Simulation summary

| Crystal | Space group | System | Functional | Remark | Result |
|---|---|---|---|---|---|
| Be2LiNaAs2 (11-20) | #164 | 7.6 Å film | sX-LDA | - | electron affinity (EA) 3.19 eV |
| Sn6Ni2Co2Y | #42 | - | r²SCAN | - | formation energy -0.20 eV/atom |
| CuPt7 | #225 | Rh_Pt center (next to 12 Pt), 1 in 28 | r²SCAN | - | a 7.796 angstrom; doped-site bond distance d_avg, averaged over the 12 nearest neighbours 2.738 angstrom; atomic volume change ΔΩ/Ω0 -0.369 % |
| VWTaC3 | P3m1 | (11-20) surface, 4.6 Å film | GGA-PBEsol | - | WF 4.53 eV |
| Cu3W3MoYO12 | #148 | - | HSE03 | doubtful: it includes the strain energy of another functional's geometry | mixing enthalpy with respect to Im-3 YW4Cu3O12 and Im-3 YMo4Cu3O12 -82.65 meV atom⁻¹ |
| Pb6S2TeSe3 | #8 | - | GGA-PBEsol | - | modulus of rigidity (Hill average) 29.74 GPa; Hill-averaged Young's modulus 75.30 GPa; highest Γ-point phonon frequency of the simulation cell 193.9 cm-1; mixing enthalpy with respect to P-3m1 Pb3STe2 and P-3m1 Pb3SSe2 5.768 meV atom⁻¹; Poisson's ratio (Voigt–Reuss–Hill average) 0.266; longitudinal sound velocity vl (polycrystalline) 3.374 km s⁻¹ |
| Ga6P4AsSb | #6 | Sb_Ga^{0} center (site 4 of 6), 24-atom cell, from the pure elements | HSE | doubtful: it includes the strain energy of another functional's geometry | formation energy E_f 2.83 eV |
| RbCo2Se2 | I4/mmm | S substituting for Se, 1 in 10 | HSE12 | doubtful: the cells may be in different spin or electronic states, so their differences needn't come from the stated change | total magnetic moment per cell 25 Bohr magnetons; maximum spin magnetic moment on a single atom 2.427 Bohr magnetons |
| SiSbTe2S | #1 | - | PBEsol+D3(BJ) | doubtful: it includes the strain energy of another functional's geometry | formation energy -0.18 eV/atom |
| MoHfGe (100) | #62 | 10.4 Å film | HISS+SOC | - | calculated band gap Eg 0.00 eV |
| Sb4AsTe7 | P-3m1 | Si substituting for As, 1 in 4 | rVV10 | - | a 4.418 angstrom; lattice parameter c 23.40 angstrom; doped-site bond distance d_avg, averaged over the 6 nearest neighbours 2.996 angstrom; atomic volume change ΔΩ/Ω0 -0.217 % |
| PbThRb2S4 | #10 | Br_S center (next to 1 Pb, 3 Rb and 2 Th), 12.5% Br | r²SCAN | - | a 7.551 angstrom; b-axis length 4.249 angstrom; lattice parameter c 8.057 angstrom; doped-site bond distance d_avg, averaged over the 6 nearest neighbours 3.271 angstrom; atomic volume change ΔΩ/Ω0 1.718 % |
| AlCoIrTi (110) | #99 | 10.6 Å film | DFT-LDA | doubtful: it includes the strain energy of another functional's geometry | E_surf 2.17 J m⁻² |
| Zr4Hf3N7 | #12 | C_i^{0} center, 42-atom cell | r2SCAN+D3(BJ)-ATM | - | D(E) averaged from about 0.4 eV below to about 0.4 eV above EF 0.285 states/eV per atom |
| AlGaIn2Te4 (100) | #121 | 16.6 Å film | r2SCAN+SOC | doubtful: it includes the strain energy of another functional's geometry | E_surf 0.16 J m⁻² |
| Mn4RhCo3 | I4/mmm | (100) surface, 10.1 Å film | GGA-PBEsol | - | D(E) averaged from about 0.2 eV below to about 0.2 eV above EF 1.052 states/eV per atom; spin polarisation in the vicinity of the Fermi level 39.31 %; maximum spin magnetic moment on a single atom 3.366 Bohr magnetons |
| SnSi5C4Ge2 | #25 | - | HSEsol | - | D(E) averaged from about 0.4 eV below to about 0.4 eV above EF 0.082 states/eV per atom |
| Al8Ti (110) | #139 | 12.2 Å film | MVS | - | D(E) averaged from about 0.2 eV below to about 0.2 eV above EF 0.489 states/eV per atom |
| GaIn2As3 (100) | #36 | 4.1 Å film | HSE | - | calculated minimum direct band gap 2.746 eV |
| dicobalt germanide (Co2Ge) | #129 | (001) face, 11.7 Å film | r2SCAN+rVV10 | - | D(E) averaged from about 0.2 eV below to about 0.2 eV above EF 0.758 states/eV per atom; spin polarisation in the vicinity of the Fermi level -35.07 %; maximum spin magnetic moment on a single atom 1.626 Bohr magnetons |
| InMnCsCl6 (11-20) | #149 | 6.5 Å film | HSE | - | net magnetization 0.56 μB per atom |
| WTaC | #164 | V_C^{0} center (next to 6 W), 48-atom cell, from the pure elements | HSE | doubtful: it includes the strain energy of another functional's geometry | formation energy E_f 0.48 eV |
| YNbSn | P4/nmm | neutral Y interstitial, 24-atom cell | DFT-LDA | - | D(E) averaged from about 0.4 eV below to about 0.4 eV above EF 0.749 states/eV per atom |
| CuBi | - | sheet | HSE | - | D(E) averaged from about 0.4 eV below to about 0.4 eV above EF 0.266 states/eV per atom |
| Sc4SiTe3 | #13 | Sc_Te^{0} center (site 2 of 3), 32-atom cell | r²SCAN | - | D(E) averaged from about 0.4 eV below to about 0.4 eV above EF 0.572 states/eV per atom |
| Cd3Hg2S2Te3 | Cm | - | r²SCAN | - | shortest interatomic contact 2.549 angstrom |
| In3GaAl2As6 | Cm | neutral Al vacancy (site 1 of 2), 36-atom cell | DFT-LDA | doubtful | total magnetic moment per cell 0.969 Bohr magnetons |
| Cd2MgCl6 | - | V_Cl^{0} center (next to 3 Cd) in a sheet, 27-atom cell | HSE | doubtful | electron affinity (EA) 4.54 eV |
| Zn4As7P | P1 | - | B1WC | - | optical transition energy (median) 4.712 eV |
| Al2Ni | - | (100)-cut slab, about 8 Å thick ({100} on the underlying tetragonal axes), with Ga for the outermost Al | HSE | - | WF 4.71 eV |
| Y6As5Bi (010) | #12 | 12.4 Å film | GGA-PBEsol | - | E_surf 1.53 J m⁻² |
| NiCo2VSi5 (100) | #44 | 7.5 Å film | r²SCAN | - | WF 4.80 eV |